* rhombohedral VWF6 (space group R-3): r²SCAN+U formation energy from the elements -2.83 eV per atom
* tetragonal K2Li4Te3 (space group P4/nmm): DD-r²SCANH with spin-orbit coupling DD-r²SCANH direct–fundamental gap difference Eg,dir − Eg 0.00 eV
* hexagonal Zr5In3Al (space group P6_3/mcm): r²SCAN mean atomic volume 21.8 Å³/atom
* orthorhombic VBC (space group Cmcm): r²SCAN highest magnetic moment on any atom 0.52 μB, μ0M 0.00 T, magnitude of the spin polarization at the Fermi level 0.0 %, energy gain of the FM state over the most stable alternative spin configuration -7 meV per magnetic atom